{"formula": "As2Ga2In2PSb", "sg": "Pmm2", "xc": "GGA-PBEsol", "average distance d_avg from Ga to the 4 nearest atoms [Å]": 2.509}
{"formula": "Al2B3GaP6", "sg": "Cm", "xc": "GGA-PBE", "average distance d_avg from Ga to the 4 nearest atoms [Å]": 2.303, "average distance d_avg from Al to the 4 nearest atoms [Å]": 2.298}